We ran HISS on the H–B complex (H$_{\mathrm{i}}$–B$_{\mathrm{Si}}$) in β-trisilicon tetranitride (#176) (total magnetization (μB): 0 for q = 0, 1 for q = -1, metastable minimum for q = -1) (remark: it has rearranged away from the named sites; one charge is never the lowest (negative U); one vibration describes it poorly; such barriers missed their lab check, and real ones can be far lower) and found that its classical thermal barrier for electron capture from the 1D configuration-coordinate model, starting charge state 0 is 0.08 eV and its Marcus electron-capture barrier, q = 0 is 0.06 eV.

When the Si–Sn complex (Si$_{\mathrm{i}}$–Sn$_{\mathrm{Si}}$) in elemental silicon (Si) (total magnetization (μB): 1 for q = +1, 0 for q = 0, metastable minimum for q = +1) is calculated with DD-r2SCAN (remark: one charge is never the lowest (negative U); it has rearranged away from the named sites; the pair isn't bound at some charges; one vibration describes it poorly; from an extrapolated curve; such barriers missed their lab check, and real ones can be far lower), the classical barrier for hole capture at charge state 0 (configuration-coordinate diagram) is 0.13 eV.

We ran DD-r2SCAN on interstitial B (B$_{\mathrm{i}}$) in monoclinic hafnium(IV) oxide (total magnetization (μB): 1 for q = +2, 0 for q = +1, metastable minimum for q = +2) (remark: one charge is never the lowest (negative U); the host also self-traps holes; such barriers missed their lab check, and real ones can be far lower) and found that its classical barrier for hole capture at charge state +1 (configuration-coordinate diagram) is 0.88 eV and its Marcus-theory energy barrier to hole capture, initial charge +1 is 0.75 eV.

When Br on O's site in α-quartz SiO2 (P3221) (net spin 0 μB at charge +1 and 1 μB at charge 0) is calculated with DFT (r2SCAN) (remark: one vibration describes it poorly; such barriers missed their lab check, and real ones can be far lower), the classical barrier for hole capture at charge state 0 (configuration-coordinate diagram) is 0.71 eV.

When a Mg dopant on a Si site (Mg$_{\mathrm{Si}}$) in 4H-carborundum (#186) (at the k site of Si, total magnetic moment 2 μ_B for q = 0 and 1 μ_B for q = -1) is calculated with DD-r2SCAN (remark: the carrier changes its orbital on the way; from an extrapolated curve; such barriers missed their lab check, and real ones can be far lower), the classical barrier for hole capture at charge state -1 (configuration-coordinate diagram) is 0.30 eV.

We ran DFT (r2SCAN) on interstitial W (W$_{\mathrm{i}}$) in gallium mononitride (GaN) (total magnetization (μB): 2 for q = +2, 1 for q = +1, metastable minimum for q = +2) (remark: the carrier changes its orbital on the way; such barriers missed their lab check, and real ones can be far lower) and found that its classical thermal barrier for electron capture from the 1D configuration-coordinate model, starting charge state +2 is 0.00 eV, its Marcus electron-capture barrier, q = +2 is 0.01 eV and its Marcus-theory energy barrier to hole capture, initial charge +1 is 0.15 eV.

When the vacancy–Si complex (Va$_{\mathrm{O}}$–Si$_{\mathrm{Ga}}$) in monoclinic indium gallium zinc oxide (InGaZnO$_4$) (#10) (no cation disorder, O site with first shell of 1 Ga + 3 In at mean distance 2.15 Å, net spin moment 0 μB in charge state +3 and 1 μB in charge state +2) is calculated with HISS (remark: one charge is never the lowest (negative U); the pair isn't bound at some charges; from an extrapolated curve; such barriers missed their lab check, and real ones can be far lower), the classical thermal barrier for electron capture from the 1D configuration-coordinate model, starting charge state +3 is 0.06 eV, the Marcus electron-capture barrier, q = +3 is 0.07 eV and the Marcus-theory energy barrier to hole capture, initial charge +2 is 1.43 eV.